Crystal; Symmetry; Method; Result
LiNb₃Rh₄Bi₄; I4̄2m, No. 121; DFT (r2SCAN); "effective mass of electrons in the (001) plane 0.72 m_e; me*[001] 0.33 m_e"
TiNbAuZn; Pmmm, No. 47; DFT (r2SCAN); absolute value of the spin moment μS at the Ti site (SOC included) 0.26 μB
Ca₂PdInO₆; P2₁/c, No. 14; DFT (r2SCAN); "electric field gradient (EFG) Vzz at calcium nuclei -2.63 ×10²¹ V/m²; calcium electric field gradient (EFG) asymmetry parameter 0.50; modulus of the calcium nuclear quadrupole coupling e²Qq/h 2.59 MHz; highest zero-field quadrupole resonance frequency of the Ca nuclei 0.541 MHz; electric field gradient (EFG) Vzz at indium nuclei -3.03 ×10²¹ V/m²; indium electric field gradient (EFG) asymmetry parameter 0.53"
BaHgO₂; P6₃22, No. 182; DFT (r2SCAN); compression modulus 57 GPa
SmCuGa₃; I4mm, No. 107; DFT (r2SCAN); "unscreened plasma energy of the conduction electrons 4.91 eV; minimum principal-axis bare plasma energy ħω_p,min 4.07 eV; lowest plasmon energy 14.16 eV; absorptance averaged over the solar spectrum in the opaque limit 39 %; visible light transmittance of a 10 nm film 16 %; spectral width of the hyperbolic regime 0.00 eV"
TlNiCo₃O₈; C2/m, No. 12; r2SCAN+U; "band-gap shift per unit pressure -9.0 meV/GPa; calculated band-gap deformation potential dE_g/d ln V 0.85 eV; calculated volume deformation potential of the minimum direct band gap 1.18 eV; relative change in magnetic moment per unit volumetric strain, (dM/M)/(dV/V) 1.06; inverse volume compressibility 95.0 GPa"
C₁₁H₆ClO₃P; P1̄, No. 2; r2SCAN+rVV10; "energy above the hull (EAH) 249 meV atom⁻¹; cohesive energy 5.41 eV atom⁻¹; ρ_calc 1.74 g/cc"
Y3Ni2PtIn3; P-62m; DFT (r2SCAN); "electric field gradient (EFG) Vzz at indium nuclei -5.88 ×10²¹ V/m²; indium electric field gradient (EFG) asymmetry parameter 0.59; modulus of the indium nuclear quadrupole coupling e²Qq/h 110 MHz; highest zero-field quadrupole resonance frequency of the In nuclei 17.8 MHz"